DFT results

Crystal & Space group & System & Method & Remark & Result \\
\hline
wurtzite GaN & P63mc & Ca on Ga's site next to interstitial H, charge 0, atom: Ca with 4 N at 2.22 to 2.28 Å, part of the defect & DFT-r2SCAN & - & Bader charge of Ca (ground state) 1.45 e \\
fluorinated monoclinic HfO2(-111), with 18.3 F per nm² & - & reaction Hf(acac)2* + F* + Hacac(g) → Hf(acac)3* + HF(g) at a top Hf atom (originally bonded to 6 F; already out on the surface, 6.3 Å from its lattice site), in a rebuilt form of the surface, 1.31 nm² cell & HSE06-D3(BJ)//r²SCAN+rVV10 & not checked against measurements; crowded by its periodic images; the surface has many rebuilt forms, and lower ones may exist; the surface is metastable, as it has a lower form & reaction energy of the ligand's uptake -0.15 eV \\